At the r²SCAN-L level, Ag2Cu3CoSn2 (Pm) shows a near-Fermi-level density of states (DOS, window half-width ≈ 0.2 eV) of 0.513 states/eV per atom.
According to r2SCAN, LuZrN₂ (No. 123) has a near-Fermi-level density of states (DOS, window half-width ≈ 0.2 eV) of 0.212 states/eV per atom, an average Fermi velocity of 9.353 10⁵ m/s, a G_H of 169.7 GPa, a Hill Young's modulus E_H of 407.4 GPa, an elastic stiffness c11 of 444.8 GPa and an elastic stiffness c12 of 138.6 GPa.
According to HSE06, Y₂Cr₂C₃ (No. 12) (-1% biaxial strain in the (001) plane) has a near-Fermi-level density of states (DOS, window half-width ≈ 0.2 eV) of 0.382 states/eV per atom, an E(ε) − E(0) of 2.621 meV/atom and a mean in-plane normal stress in the tension-positive convention of -3.151 GPa.
According to HSE06, Sc₄Ir₂Tl (No. 166) has a near-Fermi-level density of states (DOS, window half-width ≈ 0.2 eV) of 0.365 states/eV per atom.
At the WC level, RhCu2Al4 (Cmmm) shows a near-Fermi-level density of states (DOS, window half-width ≈ 0.2 eV) of 0.244 states/eV per atom.
According to PBEsol, Hf2BiN (R3m) has a near-Fermi-level density of states (DOS, window half-width ≈ 0.2 eV) of 0.499 states/eV per atom and an average Fermi velocity of 5.377 10⁵ m/s.
At the HSE06 level, Ag₂Ir₅ (No. 139) shows a near-Fermi-level density of states (DOS, window half-width ≈ 0.2 eV) of 0.518 states/eV per atom.
According to AM05, BaCa₂Sn (No. 63) (+0.8% biaxial strain in the (001) plane) has a near-Fermi-level density of states (DOS, window half-width ≈ 0.2 eV) of 0.565 states/eV per atom, an E(ε) − E(0) of 0.481 meV/atom and a mean in-plane normal stress in the tension-positive convention of 0.311 GPa.
At the r2SCAN level, MgLuAg₂ (No. 123) shows a near-Fermi-level density of states (DOS, window half-width ≈ 0.2 eV) of 0.477 states/eV per atom, an average Fermi velocity of 7.211 10⁵ m/s, a G_H of 30.52 GPa, a Hill Young's modulus E_H of 80.23 GPa, an elastic stiffness c11 of 92.08 GPa and an elastic stiffness c12 of 57.77 GPa.
At the HSE06 level, Zr₂Ni₂Cu (No. 15) shows a near-Fermi-level density of states (DOS, window half-width ≈ 0.2 eV) of 0.489 states/eV per atom.
According to HSEsol, CoPtCu₅ (No. 160) (+2.4% biaxial strain in the (0001) plane) has a near-Fermi-level density of states (DOS, window half-width ≈ 0.2 eV) of 0.291 states/eV per atom, a spin polarisation near the Fermi level of -18.93 %, a largest local magnetic moment (spin contribution) of 2.211 μB and a mean in-plane normal stress in the tension-positive convention of 7.468 GPa.
At the PBEsol level, Zr₅WZn₂ (No. 139) (-3% biaxial strain in the (110) plane) shows a near-Fermi-level density of states (DOS, window half-width ≈ 0.2 eV) of 1.074 states/eV per atom, an E(ε) − E(0) of 9.961 meV/atom and a mean in-plane normal stress in the tension-positive convention of -2.914 GPa.
According to PBEsol, CoNiAg₂ (No. 187) (remark: doubtful: two programs disagree under PBEsol) has a near-Fermi-level density of states (DOS, window half-width ≈ 0.2 eV) of 1.075 states/eV per atom and a largest local magnetic moment (spin contribution) of 1.807 μB.
According to rev-vdW-DF2, CaAl2Sb (P4/mmm) (on the lattice of CaIn2Sb) has a near-Fermi-level density of states (DOS, window half-width ≈ 0.2 eV) of 0.477 states/eV per atom.
At the MS-PBEl level, Au₂Cu₃NiBi₂ (No. 38) shows a near-Fermi-level density of states (DOS, window half-width ≈ 0.2 eV) of 0.419 states/eV per atom.
At the HSE06 level, Zr₄NiSi₄ (No. 12) shows a near-Fermi-level density of states (DOS, window half-width ≈ 0.2 eV) of 0.414 states/eV per atom.
At the r2SCAN level, Zr₂Te (No. 63) (+3% biaxial strain in the (010) plane, other dimensions held) shows a near-Fermi-level density of states (DOS, window half-width ≈ 0.2 eV) of 0.633 states/eV per atom, an E(ε) − E(0) of 27.89 meV/atom and a mean in-plane normal stress in the tension-positive convention of 6.182 GPa.
At the mBEEF level, Mg₂Y₃Sn (No. 164) (on the lattice of Mg2Y3Al) shows a near-Fermi-level density of states (DOS, window half-width ≈ 0.2 eV) of 0.588 states/eV per atom.
At the LAK level, InAl3NSb3 (R3m) shows a near-Fermi-level density of states (DOS, window half-width ≈ 0.2 eV) of 0.092 states/eV per atom.
At the HSE06 level, TiRuNi₃Al₃ (No. 38) (-1.6% uniaxial strain along [100]) shows a near-Fermi-level density of states (DOS, window half-width ≈ 0.2 eV) of 0.385 states/eV per atom.
According to rSCAN, NbS (No. 194) (started as wurtzite) (remark: doubtful) has a near-Fermi-level density of states (DOS, window half-width ≈ 0.2 eV) of 1.070 states/eV per atom.
According to vdW-DF3-opt2, Sr2Fe4GeP3 (Amm2) has a near-Fermi-level density of states (DOS, window half-width ≈ 0.2 eV) of 0.511 states/eV per atom.
According to r2SCAN, PdNiAu6 (I4/mmm) (+2% biaxial strain in the (001) plane, other dimensions held) has a near-Fermi-level density of states (DOS, window half-width ≈ 0.2 eV) of 0.443 states/eV per atom, an E(ε) − E(0) of 12.19 meV/atom and a mean in-plane normal stress in the tension-positive convention of 5.694 GPa.
According to HSE06, Hf₃WCo₂Ge₃ (No. 38) has a near-Fermi-level density of states (DOS, window half-width ≈ 0.2 eV) of 0.311 states/eV per atom.